DFT results

* ZnAlSbTe in Pmn21: HSE06 computed band gap 2.18 eV
* CdIn2Te3Se in P1: r²SCAN+rVV10, averaged at 300 K mean hole effective mass m_h* 0.59 m_e
* LuBeAlC2 in P3m1: r²SCAN+rVV10 highest hole effective mass in any crystal direction 0.57 m_e, vertical energy spacing from the valence band edge to the next band below 0.00 eV, minimum energy separation to the next conduction band for states near the CBM 2.87 eV, minimum VB1–VB2 splitting over states near the VBM 0.00 eV, limited conduction-band density-of-states mass 1.44 m_e
* Pa4Co4InSn3 in P-43m: r²SCAN electron-phonon resistivity at 300 K 126.2 micro-ohm cm
* Fe2RuAl in F-43m: r²SCAN mass per unit volume 7.80 g/cm3, energy relative to the most stable decomposition products 101 meV/atom, crystal binding energy relative to isolated atoms 5.06 eV atom⁻¹, density of states at the Fermi level 0.58 per eV per atom
* LuCo3B2 in P6/mmm: r²SCAN+rVV10 mass per unit volume 9.98 g/cm3, energy relative to the most stable decomposition products 3 meV/atom, crystal binding energy relative to isolated atoms 5.82 eV atom⁻¹, density of states at the Fermi level 0.34 per eV per atom
* ZrBeZn in P63/mmc: r²SCAN net spin moment 0.00 μ_B/atom
* ScMoZn4 in F-43m: r²SCAN net spin moment 0.42 μ_B/atom